{"formula": "gaseous BaBr⁻", "case": "singlet, anion of: barium monobromide", "xc": "ωB97X-D3(BJ)", "Ba–Br distance [Å]": 2.856}